DFT results

Within r²SCAN, Li₂SnGeO₄ (space group No. 5) is found to have a density of 4.66 g cm⁻³, an energy relative to competing phases of 103 meV atom⁻¹ and an atomization energy per atom of 4.55 eV/atom.
Within r²SCAN+D3, K₃NbS₄ (space group No. 217) is found to have a theoretical Kane parameter E_p for the transition across the lowest direct bandgap of 1.39 eV.
PbBeGeO4 (space group Cm) was studied in r²SCAN, of the electrons alone, at long wavelengths, where its refractive index n equals 1.938 and its optical anisotropy Δn equals 0.064.
perovskite CsCdF₃ (gap: HSE06, wavelength: 589, thickness: 500) was studied in r²SCAN, where its theoretical Kane parameter E_p for the transition across the lowest direct bandgap equals 5.18 eV.
Within r²SCAN, ZrTiB2 (space group Amm2) is found to have a density of 5.50 g cm⁻³, an energy relative to competing phases of 80 meV atom⁻¹, an atomization energy per atom of 6.45 eV/atom and a N(E_F) of 0.60 per eV per atom.
Within r²SCAN, SrTiSi₂O₇·3H₂O (space group No. 1) is found to have a theoretical bandgap of 4.2 eV.
Within r²SCAN, Ni₂RhH₃ (space group No. 139) is found to have a magnetic moment of 0.1 Bohr magnetons per atom.
GeCl₂ (space group No. 60) was studied in rev-vdW-DF2, where its magnetic moment equals 0.0 Bohr magnetons per atom.
LiW3O9 (space group P4/mmm) was studied in r²SCAN, where its ΔE_f equals -2.3 eV/atom.
SrPdGa3 (space group Cmcm) was studied in r²SCAN, where its phonon-limited resistivity at 300 K along the most conductive direction (r2SCAN) equals 18.98 μΩ cm.
Within an independent-particle absorption spectrum (r²SCAN, shifted to HSE06's gap), Sr7Ag2Al12O24 (space group R3m) is found to have a refractive-index anisotropy at 589 nm of 0.080, a refractive index at 589 nm of 1.91 and a theoretical optical absorption edge minus bandgap of 0.16 eV.
Ge₂ICl₃ (space group No. 8) (gap: HSE06, wavelength: 589, thickness: 500) was studied in r²SCAN with independent particles and HSE06's gap, at long wavelengths, where its static refractive index in the independent-particle approximation equals 2.08 and its Δn(ω→0) in the IPA equals 0.559.